Crystal & Symmetry & Method & Remark & Result \\
\hline
tetragonal GdPaRu$_{2}$ & P4/mmm & DFT-r2SCAN & - & states at Fermi level with spin-orbit coupling 0.75 per eV per atom \\
cubic RhPdCuIn & F-43m & DFT-r2SCAN & - & reflectance (450 nm) 51 %; reflectance (550 nm) 55 %; reflectance (633 nm) 57 %; reflectance (650 nm) 57 % \\
monoclinic TiTa$_{2}$O$_{6}$ & C2/m & r²SCAN+U & - & electron mass (at 18° from c) 0.78 m_e; electron mass (at 18° from the normal to the bc plane) 1.8 m_e; electron mass (along b) 2.1 m_e \\
monoclinic SrInGa & C2/m & DFT-r2SCAN & - & unscreened plasma energy of free electrons 2.81 eV; least unscreened plasma energy over polarisations 2.28 eV; lowest plasmon 11.61 eV; sunlight absorbed by an opaque piece 42 %; daylight through a 10 nm film 13 %; width of hyperbolic range 0.00 eV \\
orthorhombic Sn$_{3}$Te$_{2}$S & Immm & r²SCAN+rVV10 & - & states at the Fermi level 0.015 per eV per atom \\
tetragonal BaSr$_{4}$Mg$_{5}$ & P4/mmm & DFT-r2SCAN & metallic, and in good metals electrons carry most of the heat & bulk over shear modulus 1.71; longitudinal sound speed 3.61 km/s; transverse sound speed 2.07 km/s; mean sound speed 2.30 km/s; Debye temperature 204 K; minimum lattice thermal conductivity 0.38 W/(m K) \\
tetragonal La$_{2}$Pd$_{4}$AlSn$_{3}$ & P-4m2 & DFT-r2SCAN & - & states at Fermi level with spin-orbit coupling 0.58 per eV per atom \\
orthorhombic C$_{2}$H$_{7}$N$_{7}$ & Pnma & r²SCAN+rVV10 & - & mean electron effective mass 3.60 electron masses \\
orthorhombic Ba$_{3}$MgSi$_{2}$ & Ibam & DFT-r2SCAN & - & electron density of states mass 0.37 m_e; effective density of conduction states at 300 K 5.5e+18 per cm³; distance to the next conduction band 0.51 eV; hole mass 0.82 m_e; hole density of states mass 1.1 m_e; effective density of valence states at 300 K 2.9e+19 per cm³ \\
triclinic C$_{9}$H$_{8}$BrNO$_{2}$ & P-1 & r²SCAN+rVV10 & - & mean electron effective mass 6.30 electron masses \\
Cs2TiI4F2 & No. 12 & r²SCAN+rVV10 & - & energy above hull 69 meV/atom; cohesive energy 3.59 eV/atom; density 4.46 g/cm³; formation energy with spin-orbit coupling -2.016 eV/atom \\
orthorhombic La$_{3}$Ni$_{2}$Pt$_{2}$Ge$_{4}$ & Immm & DFT-r2SCAN & - & states at the Fermi level 0.75 per eV per atom \\
monoclinic GaV$_{2}$O$_{6}$ & Cm & r²SCAN+U & - & hole mass (along b) 5.2 m_e; hole mass (along c) 6.3 m_e \\
Ge2Te2S & Cmc21 & r²SCAN+rVV10 & elastically unstable & elastic constant (C11) 65.4 GPa; elastic constant (C12) 30.4 GPa; elastic constant (C13) 28.6 GPa; elastic constant (C22) 58.8 GPa; elastic constant (C23) 27.2 GPa; elastic constant (C33) 64.6 GPa \\
Ti4GaSiN2 & P-6m2 & DFT-r2SCAN & - & colour CIELAB (L*) 78; colour CIELAB (a*) -3; colour CIELAB (b*) 1; colour CIELAB (C*) 3 \\
tetragonal Pt$_{6}$AuSn & P4/mmm & DFT-r2SCAN & - & unscreened plasma energy of free electrons 5.19 eV; least unscreened plasma energy over polarisations 4.73 eV; lowest plasmon 23.56 eV; plasmonic quality −ε1/ε2 at 633 nm 0.27; sunlight absorbed by an opaque piece 33 %; daylight through a 10 nm film 18 % \\
hexagonal Tl$_{5}$Ca$_{3}$Cl$_{12}$ & P-62m & r²SCAN+rVV10 & - & mean Bader basin volume (Tl) 28.2 Å³; mean Bader basin volume (Ca) 13.1 Å³; mean Bader basin volume (Cl) 31.1 Å³ \\
triclinic Cu$_{2}$Mn(PO$_{4}$)$_{2}$ & P1 & r²SCAN+U & - & energy above hull 6 meV/atom; density 4.17 g/cm³ \\
rhombohedral Cm$_{2}$Rh$_{3}$Cu & R-3m & DFT-r2SCAN & - & states at the Fermi level 0.80 per eV per atom \\
monoclinic C$_{12}$H$_{17}$OP & P2$_{1}$ & r²SCAN+rVV10 & - & distance to the next valence band 0.00 eV \\
tetragonal Sr$_{4}$SbPO & I4mm & r²SCAN+rVV10 shifted to the HSE06 gap & - & refractive index at long wavelengths 2.60; electronic permittivity 6.73; refractive index at 589 nm 3.00; birefringence at long wavelengths 0.049; birefringence at 589 nm 0.154; onset of direct absorption at 1 per μm 1.83 eV \\
monoclinic In$_{3}$BiTe & P2$_{1}$/m & r²SCAN+rVV10 & - & shear modulus 15.7 GPa; Young's modulus 38.4 GPa; Poisson ratio 0.22; density 7.10 g/cm³; hydrostatic bulk modulus 22.6 GPa; universal anisotropy index 0.44 \\
Lu3TlN & No. 221 & DFT-r2SCAN & - & mean Bader basin volume (Lu) 16.0 Å³; mean Bader basin volume (Tl) 38.5 Å³; mean Bader basin volume (N) 14.3 Å³ \\
monoclinic Eu$_{2}$SiTe$_{2}$S$_{2}$ & P2$_{1}$/m & DFT-HSE06 & - & computed least direct gap 1.33 eV \\